Calculated properties

Task: estimate the rMS-RPBEl result for SnGeO2 (space group P21).
Answer: energy of mixing ΔE_mix (reference states: SnO and GeO, both in space group P213) -10.95 meV/atom